Simulation summary

## wurtzite ZnSe (P63mc)
GGA-PBEsol results
calculated density: 5.368 g/cc
nearest-neighbor distance averaged over all atoms: 2.438 Å
a: 3.974 Å
lattice parameter c: 6.530 Å
average nearest-neighbor distance at the 4-coordinate Se site: 2.439 Å
experiment: density 5.266 g/cm³ (wurtzite), a = 3.98, c = 6.53 Å (wurtzite)

## RuCuAl2 (Cmmm, #65)
LDA results
calculated density: 5.924 g/cc
nearest-neighbor distance averaged over all atoms: 2.498 Å
a: 5.027 Å
b: 8.950 Å
lattice parameter c: 8.171 Å
average nearest-neighbor distance at the 10-coordinate Ru site: 2.538 Å

## IrAl (P3m1, #156)
GGA-PBE results
calculated density: 12.44 g/cc
nearest-neighbor distance averaged over all atoms: 2.561 Å
a: 2.864 Å
lattice parameter c: 16.48 Å
average nearest-neighbor distance at the 12-coordinate Ir site: 2.754 Å
experiment: IrAl (Pm-3m): density 13.709 g/cm³ (X-ray)

## zinc-blende CdS (F-43m), +2% uniaxial strain along [001]
GGA-PBEsol results
calculated density: 4.822 g/cc
nearest-neighbor distance averaged over all atoms: 2.529 Å
smallest first-neighbour distance of cadmium: 2.529 Å
distance from Cd to its farthest first-shell neighbor: 2.529 Å
average transverse strain: -0.845 %
experiment: unstrained CdS (cubic, F-43m): density 4.82 g/cm³

## TaTiC2 (P-6m2, #187)
r²SCAN results
calculated density: 8.931 g/cc
nearest-neighbor distance averaged over all atoms: 2.202 Å
a: 5.131 Å
lattice parameter c: 6.186 Å
average first-shell bond length around the Ti site: 2.344 Å

## PZT 50/50 (Pb2ZrTiO6) (P4/mmm, #123)
GGA-PBEsol results
calculated density: 8.175 g/cc
nearest-neighbor distance averaged over all atoms: 2.140 Å
a: 4.055 Å
lattice parameter c: 8.024 Å
average nearest-neighbor distance at the 6-coordinate Zr site: 2.054 Å

## L12 Ni3Mn (Pm-3m, #221)
GGA-PBEsol results
calculated density: 8.906 g/cc
nearest-neighbor distance averaged over all atoms: 2.479 Å
a: 3.505 Å
average nearest-neighbor distance at the 12-coordinate Ni site: 2.479 Å
experiment: a = 3.58 Å (cP4)

## Zn6S3SeTe2 (P3m1, #156)
GGA-PBEsol results
calculated density: 5.045 g/cc
nearest-neighbor distance averaged over all atoms: 2.390 Å
a: 3.987 Å
lattice parameter c: 19.67 Å
average nearest-neighbor distance at the 4-coordinate Zn site: 2.452 Å